First-principles data

Within HSE06 on r2SCAN geometries, an O atom (bonded to 2 In and 2 Zn; 2.53 Å from the defect) at an O vacancy holding one H (charge -1; as H on metal; the missing O was bonded to 3 In and 1 Zn; nearest metals In at 2.0 Å, In at 2.0 Å, Zn at 2.3 Å, In at 2.7 Å and Zn at 3.2 Å) in amorphous phase of In-Ga-Zn-O with 4:2:3 cation stoichiometry (remark: such values missed their lab check; a learned potential made the glass; it may ionize in a larger cell; metals trap two of the electrons, and in HSE06 such forms are almost never as stable as charge +1) is found to have a quadrupole coupling C_Q of ¹⁷O of -3.81 MHz.

an interstitial H atom close to the interface of HfO2/SiO2 with Si0.75Ge0.25(001) pseudomorphically strained to Si (1.4 Å into the amorphous SiO2 from interface 4, the lower (001) face of Si0.75Ge0.25 against SiO2, bonded to 1 Si at charge +1, bonded to 1 Si at charge -1, Fermi level at the VBM of Si0.75Ge0.25, against H2 molecules) was studied in DFT (r2SCAN) (remark: one site in one model; its rebonding leaves an atom further out short of a bond; not checked against measurements), where its formation energy (charge +1) equals 0.91 eV, its formation energy (charge 0) equals 0.96 eV and its formation energy (charge -1) equals 1.47 eV.

Within r2SCAN+rVV10, the etch step (*O)3SiF + H2O(g) → (*O)2SiF(OH) + *OH (H2O breaking the Si-O back bond; biaxially strained by -2%) on α-cristobalite SiO2(101) with 4.9 single silanols per nm² (1.57 nm² cell) is found to have a change in the cell's outward dipole (with the products adsorbed, from the surface before the step) of 0.25 e Å.

A rhodium atom occupying a gallium lattice site in beta-gallium(III) oxide [C2/m] (on the Ga site with 6 O neighbours at a mean 2.00 Å, net spin 1 μB at charge +1 and 0 μB at charge 0) was studied in DFT (r2SCAN) (remark: such values missed their lab check), where its relaxation energy (charge +1, from the geometry of charge 0) equals 0.66 eV, its Huang Rhys factor (charge +1, from the geometry of charge 0) equals 11, its effective phonon energy (charge +1, along the +1/0 configuration coordinate) equals 49 meV, its relaxation energy (charge 0, from the geometry of charge +1) equals 0.69 eV, its Huang Rhys factor (charge 0, from the geometry of charge +1) equals 12 and its effective phonon energy (charge 0, along the +1/0 configuration coordinate) equals 50 meV.

H loss from adsorbed Ni(CH2CHCH2)2 to give Ni(CH2CHCH2)(CH2CHCH)* and H* on the Ni/Si termination of NiSi(111) after preadsorption of 5.2 Cl atoms nm⁻² (1.16 nm² cell) was studied in RPBE//rev-vdW-DF2 (remark: the layer rearranges into a higher form than its reference, and a lower one may exist; the barrier may be too high, as the path starts above the reactants' lowest state; the search may have missed a lower arrangement of the layer; the reactant is unbound in this method, so this means little), where its activation barrier from the adsorbed reactant equals 1.30 eV.

The etch step (*Si)(*SiH)SiH2 + H(g) → (*Si)SiH3 + *SiH• (H• breaking the Si-Si chain bond; once the site has reacted with 1 H2) on H-terminated Si(110) (one H per surface Si atom) (1.25 nm² cell) was studied in r2SCAN+rVV10, where its zero-point correction to the reaction energy (from the separated reactants to the product) equals 0.18 eV.

Within DFT (r2SCAN), an O atom (bonded to 4 Zn; 3.35 Å from the defect) at an O vacancy (charge +2; the missing O was bonded to 1 In and 3 Zn; nearest metals Zn at 2.4 Å, Zn at 2.5 Å, Zn at 2.7 Å, Zn at 3.1 Å and In at 3.1 Å) in amorphous In-Zn-O with In:Zn = 1:5 (remark: such values missed their lab check; a learned potential made the glass; includes a lasting rearrangement of the glass) is found to have a quadrupole coupling C_Q of ¹⁷O of 2.36 MHz and a field-gradient asymmetry η of 0.81.

Ga–As oxidation by H2O2(aq) in GaAs modeled as the Ga(OH)2(H2O)-AsH2 cluster (2 further explicit waters, etchant at 1 mol/L, a second alternative to the lowest path found, multistep oxidation) was studied in PBE0-D3(BJ)/SMD//B3LYP-D4 (remark: this method missed its lab check; the metal has fewer neighbors than in many solids, so may react far more easily than its film; the metal may hold too few waters; ωB97M-V's barriers on metals are below measured ones), where its Gibbs energy barrier at 25 °C (largest rise from the reactants or any minimum reached first) equals 98.6 kJ/mol.